DFT results

bcc Mo asymmetric Σ27 35.4° (1 4̄ 1)/(1̄1 4̄ 5) grain boundary with interstitial C, MLIP stability rank 28/67 (rank 1 most stable), solute coverage 0.79 atoms/nm² by PBEsol + Landauer transport (remark: the same calculation in r2SCAN missed its lab check on pure metals' clean boundaries) -> specific resistance added to the clean boundary's 0.021 fΩ m², specific resistance 0.929 fΩ m², mean electron reflection probability (incident from the (1 -4 1) grain) 54.3 %, mean electron reflection probability (incident from the (-11 -4 5) grain) 53.6 %, Landauer conductance per area 0.5804 ×10¹⁵ S/m²
H at the Σ5 (001) twist grain boundary in fcc Cu, interstitial, 3.13 solute atoms per nm² by PBEsol + Landauer transport (remark: the same calculation in r2SCAN missed its lab check on pure metals' clean boundaries; may not be converged) -> specific resistance added to the clean boundary's 0.059 fΩ m², specific resistance 0.219 fΩ m², mean electron reflection probability 19.5 %, Landauer conductance per area 0.8930 ×10¹⁵ S/m²
Co at the (112̄4)[11̄00] symmetric tilt boundary in hexagonal close-packed Ru, sitting substitutionally on Ru positions, solute excess counted as 3.1 solute atoms per nm² by r2SCAN + Landauer transport (remark: this method missed its lab check on pure metals' clean boundaries; the functionals differ widely on the added resistance; what a magnetic solute adds depends strongly on the functional; the functionals differ on the solute's moment; may not be converged) -> specific resistance added to the clean boundary's 0.054 fΩ m², specific resistance 0.797 fΩ m², mean electron reflection probability 58.4 %, Landauer conductance per area 0.7329 ×10¹⁵ S/m²